Calculations on BiSbSi2O7 in C2, #5 with PBEsol yield a mean electron effective mass of 0.69 electron masses.